Simulation summary

With r2SCAN, we obtain for an In atom (neighbours O at 2.08, 2.12, 2.17, 2.20, 2.21 and 2.62 Å; nearest metal Ga at 3.13 Å; 2.52 Å from the defect) at an O vacancy (charge +2; the missing O was bonded to 3 In and 1 Ga; nearest metals In at 2.4 Å, Ga at 2.5 Å, In at 2.5 Å, In at 2.6 Å and Ga at 3.3 Å) in amorphous In-Ga oxide (In:Ga = 2:1) (remark: not checked against measurements; a learned potential made the glass; includes a lasting rearrangement of the glass; without the cell's charged background, about 0.2 eV higher per unit of positive charge; with the core hole its sign may differ) an initial-state In 1s binding-energy shift (relative to its element's mean in the defect-free film) of 0.10 eV and an initial-state In 1s binding-energy shift (relative to the same atom without the defect) of 0.50 eV.